First-principles data

AlIn4Ga3N8 [P-4]; SCAN (remark: doubtful: it includes the strain energy of another functional's geometry); ΔH_mix relative to In5Ga3N8 (P-4) and Al5Ga3N8 (P-4): 19.79 meV per atom
Al3In2Ga3N8 [P-4]; SCAN (remark: doubtful: it includes the strain energy of another functional's geometry); ΔH_mix relative to In5Ga3N8 (P-4) and Al5Ga3N8 (P-4): 41.39 meV per atom
ordered Al0.5In0.125Ga0.375N [P-4, tetragonal]; MACE-MPA-0 (machine-learned potential); ΔH_mix relative to In5Ga3N8 (P-4) and Al5Ga3N8 (P-4): 12.37 meV per atom